[HSE06 hybrid DFT] CaNi4Si6 (calcium nickel silicide) (I-42m), (001) slab, film thickness 12.6 Å: density of states within about 0.2 eV of the Fermi energy = 0.242 states/eV per atom
[DFT (PBEsol)] MnAu2Zn, (110) film, about 9 Å thick: density of states within about 0.2 eV of the Fermi energy = 0.476 states/eV per atom, spin polarisation in the vicinity of the Fermi level = -20.95 %, highest spin magnetic moment among all atomic sites = 4.107 Bohr magnetons
[DFT-LDA] Ti2InN (titanium indium nitride) (R-3m), (11-20) slab, film thickness 7.7 Å: density of states within about 0.2 eV of the Fermi energy = 0.658 states/eV per atom
[r2SCAN meta-GGA] Ti2GeN (R-3m), (11-20) slab, film thickness 4.5 Å: density of states within about 0.2 eV of the Fermi energy = 0.705 states/eV per atom
[r2SCAN meta-GGA] Sc3GeN (P4/mbm), (100) slab, film thickness 12.2 Å: density of states within about 0.2 eV of the Fermi energy = 0.886 states/eV per atom
[r2SCAN meta-GGA] Sc-Zr-Cu compound Sc4ZrCu5 (P4/mmm), (101) slab, film thickness 12.6 Å: density of states within about 0.2 eV of the Fermi energy = 0.852 states/eV per atom
[r2SCAN meta-GGA] Mg-La-Pd compound Mg3La2Pd2 (C2/m), (100) slab, film thickness 9.6 Å: density of states within about 0.2 eV of the Fermi energy = 0.684 states/eV per atom
[r²SCAN+SOC] Mg-Ru-Sn compound Mg2RuSn (P6_3/mmc), (11-20) slab, film thickness 9.1 Å: density of states within about 0.2 eV of the Fermi energy = 0.439 states/eV per atom